Simulation summary

r2SCAN+SOC predicts that an In atom occupying a Si lattice site (site 1 of 3) in orthorhombic Fe1 Pt3 Si4 Y2 (space group C222) (1 of 12 replaced) (remark: doubtful: the average over energy may be far from the value at the Fermi level itself, and can even change the other way) has a density of states within about 0.4 eV of the Fermi level of 0.395 states/eV per atom.
HSE06 hybrid DFT predicts that a Mn atom occupying a Ti lattice site in cubic Cu1 Mo1 Ti1 Zr1 (space group F-43m) (1 of 8 replaced) has a density of states within about 0.4 eV of the Fermi level of 0.541 states/eV per atom, a spin polarisation near the Fermi level of 2.37 %, a net spin moment of the cell of 4.865 μB and a largest spin moment on one atom of 4.164 μB.
HSE06 hybrid DFT predicts that a neutral Al antisite on the Si site (site 2 of 3) in triclinic Al1 Co3 Si5 (space group P-1) (36-atom simulation cell) has a density of states within about 0.4 eV of the Fermi level of 0.341 states/eV per atom.
r2SCAN meta-GGA gives a Cu atom occupying a Si lattice site in tetragonal Si1 Ta2 (space group I4/mcm) (1 of 8 replaced) a density of states within about 0.4 eV of the Fermi level of 0.536 states/eV per atom.
OFR2 gives a neutral Al interstitial in YGa4Al (space group Pmma) (48-atom cell) a density of states within about 0.4 eV of the Fermi level of 0.354 states/eV per atom.
rev-vdW-DF2 gives a Se atom occupying a P lattice site in rhombohedral ordered ScP0.5As0.5 (space group R-3m) (1 of 13 replaced) a density of states within about 0.4 eV of the Fermi level of 0.152 states/eV per atom.
DFT (PBEsol) predicts that orthorhombic ordered Hf0.25Zr0.75As0.125P0.875 (space group Fmm2) (short dopant–dopant distance) has a density of states within about 0.4 eV of the Fermi level of 0.438 states/eV per atom.
mTASK predicts that a Cl atom occupying a Se lattice site in cubic Ag3 As1 Se4 (space group P-43m) (1 of 16 replaced) has a density of states within about 0.4 eV of the Fermi level of 0.311 states/eV per atom.